First-principles data

With optPBE-vdW, we obtain for C15 Ru2La in No. 227 (remark: without LO-TO splitting) a top zone-centre optical mode of 219 1/cm.

Calculations on Cu5Rh in No. 10 with r²SCAN+D3(BJ)-ATM yield an electronic DOS in a window of about ±0.4 eV centered on the Fermi energy of 0.522 states/eV per atom.